Formula  Symmetry  Case  Functional  a-axis length [Å]  Unit cell dimension c [Å]  Average distance from the dopant site to its 8 nearest neighbors [Å]  Change in cell volume per atom [%]
HfNb2Mo3  P4/mmm  Sc substituting for Nb, 1 in 8  r2SCAN  3.244  9.841  2.837  0.678